compound  case  theory  remark  stable charge across the gap of GaN [e]
an N dangling bond (backed by two Si and one Ga) with added H near the interface of Si3N4 on the polar faces of GaN  1.4 Å into the amorphous Si3N4 from interface 1, the Ga face, (0001), of GaN against Si3N4  HSE  one site in one model; shallow levels aren't counted; a lower structure may be missing; a form with H as a separate proton is probably lower  0.00
N dangling bond backed by three Ga, with the N replaced by Se, near the Al2O3/GaN(0001) interface  1.2 Å from the Al2O3/N-face GaN(000-1) interface (interface 2), on the GaN side  r²SCAN  one site in one model; shallow levels aren't counted  0.00